DFT results

| crystal | space group | functional | result |
|---|---|---|---|
| KMg6AlGe3O13(OH)F | P1 | r2SCAN meta-GGA | crystal density 3.50 g cm⁻³; energy above the convex hull of competing phases 34 meV per atom; E_coh 5.13 eV atom⁻¹ |
| Ca7BeMn8Te8O48 | P1 | r2SCAN+U | crystal density 4.79 g cm⁻³; energy above the convex hull of competing phases 46 meV per atom |